Calculated properties

According to r²SCAN, the neutral Ta vacancy (VTa) (next to 4 Mo, 4 Ta and 6 W) in Ta2W3Mo3 (Pmm2) (cell size N_atoms = 32) has an average outward movement of the atoms coordinating the defect site of -0.029 Å and a maximum change in position of a host atom of 0.077 Å. At the SCAN+rVV10 level, the neutral Nb vacancy (VNb) (site 3 of 5) in TaNb7P8 (Amm2) (32-site supercell, all Δμ = 0 relative to the elemental phases) (remark: doubtful: it includes the strain energy of another functional's geometry) shows an E_f of 4.8 eV. At the r²SCAN level, Cd at the Cu position (CdCu) in PdCuSn4 (Fmmm) (1-in-4 replacement) (remark: doubtful: it includes the strain energy of another functional's geometry) shows a substitution energy of 0.1 eV. According to HSE06+D3(BJ), I at the Te position (ITe) in AuTeH (P-1) (1-in-12 replacement) has an electronic DOS in a window of about ±0.4 eV centered on the Fermi energy of 0.108 states/eV per atom. According to HSE, SrAg2BiF8 (P-1) (remark: doubtful: the average over energy may be far from the value at the Fermi level itself, and can even change the other way) has an electronic DOS in a window of about ±0.4 eV centered on the Fermi energy of 0.386 states/eV per atom. At the optB88-vdW level, Mg at the In position (MgIn) (9-fold site) in Ni2AgIn (P-6m2) (1-in-9 replacement) shows an electronic DOS in a window of about ±0.4 eV centered on the Fermi energy of 0.939 states/eV per atom. At the MVS level, alpha-osmium tetraphosphide(010) surface (18.7 Å thick film) shows an ionisation energy of 5.8 eV. According to r²SCAN+D3(BJ), the neutral S vacancy (Vac_S) (site 3 of 4) in VMo2TaS8 (Imm2) (cell size N_atoms = 24) has an electronic DOS in a window of about ±0.4 eV centered on the Fermi energy of 0.233 states/eV per atom, a spin polarization near EF of -33.64 %, a cell spin magnetic moment of 3.714 μ_B and a largest single-site spin moment (m_max) of 1.236 μ_B. At the GGA-PBEsol level, PuOsB4 (Cmmm) (remark: not the ground state) shows an a-axis length of 7.326 Å, a b of 9.385 Å, a lattice constant c of 3.490 Å, a ρ_calc of 13.22 g/cm^3, an average distance from each atom to its closest neighbor of 1.981 Å and a separation of the closest pair of atoms of 1.741 Å. At the PET-OMat-S (machine-learned potential) level, Al5As2Sb3(010) surface (Cm) (4.2 Å thick film) shows a surface energy of 0.5 J/m². According to MACE-MPA-0 (machine-learned potential), Cu at the Pd position (CuPd) in BaPdAg2Ga4 (R-3m) (1-in-4 replacement) has a substitution energy of 1.2 eV. According to SG4, CaMgAl(10-10) surface (P-62m) (20.3 Å thick film) (remark: doubtful: it includes the strain energy of another functional's geometry) has a surface energy of 1.0 J/m². At the GGA-PBEsol level, neutral Cu at an interstitial site (Cu_i) in lutetium(III) telluride (R-3) (in the tellurium-rich limit, using a cell of 30 atoms) shows an E_f of 0.9 eV. According to MACE-MPA-0 (machine-learned potential), Zn2SSe (I-42d) has a mean atomic volume of 22 A^3/atom. According to mBEEF, a neutral In antisite on the Ga site (InGa) (site 2 of 3) in InGa5Sb6 (R3) (cell size N_atoms = 24) has a calculated highest occupied to lowest unoccupied eigenvalue gap of 0.000 eV. According to GGA-PBEsol, a slab cut parallel to the (110) plane of HfPtNiIn (approximately 9 Å thick, with Ga on the outermost In sites) has an average distance from each atom to its closest neighbor of 2.588 Å, a height difference Δz between the highest and lowest atoms of 6.743 Å and a minimum distance d_min from a substitution site to any atom in the rest of the slab of 2.583 Å. According to PET-MAD-S 1.6 (machine-learned potential), InAlS2(100) surface (I4/mcm) (7.8 Å thick film) has a surface energy of 0.1 J/m². At the r²SCAN level, the (100) surface of CdZn2STe2 (I-4m2) (4.2 Å film) shows a calculated Eg of 1.9 eV. At the PET-OMat-S (machine-learned potential) level, a neutral Cs antisite on the K site (CsK) in CsKMg2Sb2 (P4mm) (24-site supercell, all Δμ = 0 relative to the elemental phases) shows an E_f of 0.0 eV. According to r²SCAN, the (11-20) surface of Au3Ag (P-6m2) (7.1 Å film) (remark: doubtful) has an electronic DOS in a window of about ±0.2 eV centered on the Fermi energy of 0.387 states/eV per atom. According to PET-OMat-S (machine-learned potential), Mo3W3Si2 (R32) has a transverse wave speed cT in a polycrystalline solid of 3.453 km s⁻¹ and a θD from the mean sound velocity of 464.0 K. According to LDA, a neutral F interstitial in YScO3 (R-3) (40-atom cell) has a cell spin magnetic moment of 1 μ_B and a largest single-site spin moment (m_max) of 0.629 μ_B. At the r²SCAN level, Zr substituting for Ti (site 2 of 2) in Ti3NTe (Cmcm) (1 in 18) shows an a-axis length of 3.373 Å, a b of 11.29 Å, a lattice constant c of 8.023 Å, a mean dopant–neighbour distance over the 2 closest atoms of 2.265 Å and a volume change per atom of 1.541 %. At the r²SCAN level, the (001) surface of V4Pd5 (I4/mmm) (3.7 Å film) shows a vacuum work function of 4.4 eV. At the r²SCAN level, Zr substituting for Nb (6-fold site) in Nb3Si2 (P4/mbm) (1 in 18) shows a substitution energy of -0.5 eV. At the r²SCAN+rVV10 level, Ti3FeRh2(110) surface (P4/mmm) (4.1 Å thick film) shows a vacuum work function of 4.3 eV. At the r²SCAN level, Cl substituting for F in LiOsF6 (R-3) (4.17% Cl) shows an a-axis length of 5.159 Å, a lattice constant c of 13.75 Å, a mean dopant–neighbour distance over the 2 closest atoms of 2.356 Å and a volume change per atom of 6.331 %. At the r²SCAN+rVV10 level, the neutral Cu vacancy (VCu) (next to 12 Cu, 1 La and 1 Ni) in LaNiCu11 (P-1) (cell size N_atoms = 26) shows an electronic DOS in a window of about ±0.4 eV centered on the Fermi energy of 0.369 states/eV per atom. According to HSE, Cu2CdGeSSe3(010) surface (Cm) (16.0 Å thick film) has a calculated min. direct gap of 1.511 eV. At the r²SCAN level, ScPdP(010) surface (Pnma) (7.6 Å thick film) shows a calculated min. direct gap of 0.462 eV. At the MACE-MPA-0 (machine-learned potential) level, As at the Te position (AsTe) (site 5 of 6) in MgZn5Te6 (P3m1) (1-in-18 replacement) shows a substitution energy of 1.1 eV. According to r²SCAN, Hf6Ti6Al3In (Fmm2) has a mean atomic volume of 19 A^3/atom.